Computed values

S substituting for As (next to 3 Ga and 1 In) in InGa2PAs2 (space group Cm) (1 in 12) was studied in HSE06, where its calculated largest energy gap near the Fermi level equals 0.969 eV and its calculated energy gap between occupied and unoccupied states equals 0.000 eV. The (100) face of NbNiSi₂ (space group P4/nmm, tetragonal) (d_slab = 3.5 Å) was studied in r²SCAN (remark: doubtful), where its electronic density of states near the Fermi level (within about 0.2 eV) equals 0.552 states/eV per atom. Within PBEsol, vanadium incorporated on the Nb sublattice (next to 12 Cr, 3 Nb and 1 W) in Nb₃WCr₈ (space group P3m1, trigonal) (1/9 substitution) is found to have a substitutional energy of 0.31 eV. A neutral O self-interstitial in gillardite (H₆Cu₃NiO₆Cl₂) (36-atom simulation cell) was studied in r2SCAN+rVV10, where its net magnetic moment of the simulation cell (spin only) equals 10 μ_B and its largest single-site spin moment (m_max) equals 1.706 μ_B. A neutral Ag-on-Sn antisite in ScAgSnS4 (space group Imma) (28-atom cell) was studied in HSE06, where its calculated largest energy gap near the Fermi level equals 0.320 eV and its calculated energy gap between occupied and unoccupied states equals 0.000 eV. Within r2SCAN+D3(BJ)-ATM, a neutral As-on-Sb antisite (site 1 of 3) in InGa₅As₃Sb₃ (space group Pmm2, orthorhombic) (24-atom supercell, elemental reference states) is found to have a ΔEf of -0.48 eV. Within PBEsol, Bi substituting for Si in orthorhombic Ba2SiO4 (space group Pnma) (1 in 4) is found to have a net magnetic moment of the simulation cell (spin only) of 1 μ_B and a largest single-site spin moment (m_max) of 0.295 μ_B. Within r2SCAN+rVV10, a neutral Al-site vacancy in TaFe₂Al (space group P4/mmm, tetragonal) (32-atom simulation cell) is found to have a calculated energy gap between occupied and unoccupied states of 0.000 eV. The (110) face of Zr₄TiC₅ (space group I4/mmm, tetragonal) (d_slab = 4.6 Å) was studied in PET-OMat-S (machine-learned potential), where its specific surface energy equals 1.54 J/m². Within r2SCAN+rVV10, a neutral Cd vacancy in PbCdSTe (space group Pmm2) (32-atom cell) (remark: doubtful: a reported test of magnetic order or of stability may not show what is said of it) is found to have a maximum host-atom displacement Δr_max of 1.134 angstrom. Within PBEsol, a neutral Te-site vacancy (next to 2 Ti and 1 Zr) in a sheet of Zr₂TiTe₆ (27-atom supercell, elemental reference states) is found to have a ΔEf of 2.06 eV. Within LDA, Ni incorporated on the Sc sublattice (site 2 of 2) in scandium(III) sulfide (space group Fddd, orthorhombic) (1/16 substitution) (remark: doubtful: it includes the strain energy of another functional's geometry) is found to have a substitutional energy of 6.13 eV. The (110) face of V₂Al₃ (space group P4₁32, cubic) (d_slab = 9.4 Å) was studied in WC, where its electronic density of states near the Fermi level (within about 0.2 eV) equals 0.840 states/eV per atom. A neutral O-site vacancy (6-fold site) in sodium yttrium oxide (space group C2/c, monoclinic) (32-atom simulation cell) was studied in r²SCAN, where its mean outward relaxation of the nearest neighbours around the defect equals 0.042 angstrom and its maximum host-atom displacement Δr_max equals 0.064 angstrom. Within HSE06, the (010) surface of AgZnGaTe3 (space group Cm) (4.3 Å film) is found to have a specific surface energy of 0.18 J/m². The (101̄0) face of EuHgPb (space group P6₃mc, hexagonal) (d_slab = 8.6 Å) was studied in PBEsol, where its largest single-site spin moment (m_max) equals 6.918 μ_B. CaPd₂Au₄ (space group I4/mmm, tetragonal) was studied in MACE-MPA-0 (machine-learned potential), where its Voigt–Reuss–Hill shear modulus equals 28.61 GPa, its VRH-averaged elastic modulus E equals 78.52 GPa, its elastic stiffness coefficient c11 equals 132.1 GPa, its elastic stiffness coefficient c12 equals 102.8 GPa, its elastic stiffness coefficient c13 equals 68.36 GPa and its elastic stiffness coefficient c33 equals 177.1 GPa. Within HSE06, Ge incorporated on the Al sublattice in Mg₆ZnAl (space group P6̄m2, hexagonal) (1/6 substitution) (remark: doubtful: it includes the strain energy of another functional's geometry) is found to have a substitutional energy of -0.27 eV. CdHg₃Te₄ (space group Pmn2₁, orthorhombic) was studied in r²SCAN, where its ΔEf equals -0.28 eV per atom. Within r²SCAN, the (101̄1) face of Ag₅Al₂ (space group R3̄m, rhombohedral) (d_slab = 7.5 Å) (remark: doubtful: the cells may differ in a second way, such as a distortion that only some of them made, so their differences needn't come from the stated change) is found to have an electronic density of states near the Fermi level (within about 0.2 eV) of 0.384 states/eV per atom. Within revTPSS, Nb₂CuAl₃ (space group P6₃/mmc, hexagonal) (remark: doubtful: it includes the strain energy of another functional's geometry) is found to have a ΔEf of -0.43 eV per atom. Au substituting for Cu in Cu2CdGeTe4 (space group I-42m) (1 in 8) was studied in PET-MAD-S 1.6 (machine-learned potential), where its substitutional energy equals 0.36 eV. Within r2SCAN+SOC, As incorporated on the Ge sublattice in BaAuGe (space group P2₁3, cubic) (1/8 substitution) (remark: doubtful: it includes the strain energy of another functional's geometry) is found to have a substitutional energy of -0.61 eV. Within r²SCAN, Ir incorporated on the Pt sublattice (10-fold site) in MoPt₂Si₃ (space group Pmc2₁, orthorhombic) (1/8 substitution) is found to have a lattice parameter a of 3.479 angstrom, a b-axis lattice constant of 9.209 angstrom, a cell parameter along the c axis of 5.491 angstrom, a mean distance between the dopant and its 10 nearest neighbours of 2.654 angstrom and a change in average atomic volume of -0.369 %.